Formula & Space group & System & Theory & Remark & Result & measured \\
\hline
WTiSi$_3$C$_5$ & P3m1, No. 156 & - & HISS & doubtful: the cell's symmetry or starting geometry may have kept it from a lower structure & near-Fermi-level density of states (DOS, window half-width ≈ 0.2 eV) 0.239 states/eV per atom & - \\
BiSb$_3$Se$_6$ & Pmn2$_1$, No. 31 & - & DD-r2SCANH & - & computed E$_{gap}$ 1.28 eV & - \\
famatinite Cu$_3$SbS$_4$ & - & uniaxial [100] strain of +2% & AM05 & - & near-Fermi-level density of states (DOS, window half-width ≈ 0.2 eV) 0.265 states/eV per atom; E$_{strained}$ − E$_{unstrained}$ 1.276 meV per atom; stress along the uniaxial loading direction (positive for tension) 1.015 GPa & - \\
BiAsO4 & I41/a & - & G0W0+BSE & - & refractive index at λ = 589 nm from the Bethe–Salpeter equation 2.282 & refractive index 2.2 (β, at 589 nm, only one index listed) \\